Calculated properties

Be2GeO4 in P21/c (temperature: 300, bands: hse06, carriers: electrons, doping: 19) was studied in AMSET (r2SCAN's bands fitted to HSE06's, with spin-orbit coupling), where its Seebeck coefficient with 10¹⁹ electrons per cm³ at 300 K by AMSET equals -189 μV/K, its peak power factor with electrons at 300 K by AMSET equals 3.9 μW/(cm K²) and its peak figure of merit with electrons at 300 K for an assumed lattice equals 0.11.
Within AMSET in r2SCAN with spin-orbit coupling, PtI2 in C2/m (temperature: 300, carriers: electrons, doping: 19) is found to have a Seebeck coefficient with 10¹⁹ electrons per cm³ at 300 K by AMSET of -325 μV/K.
Within AMSET (r2SCAN's bands fitted to HSE06's, with spin-orbit coupling), BaMg2Bi2 in P-3m1 (temperature: 300, bands: hse06, carriers: electrons, doping: 19) is found to have a Seebeck coefficient with 10¹⁹ electrons per cm³ at 300 K by AMSET of -109 μV/K, a peak power factor with electrons at 300 K by AMSET of 19.2 μW/(cm K²) and a peak figure of merit with electrons at 300 K for an assumed lattice of 0.24.
Within AMSET in r2SCAN with spin-orbit coupling, half-Heusler ScPtSb is found to have a Seebeck coefficient with 10¹⁹ electrons per cm³ at 300 K by AMSET of -462 μV/K.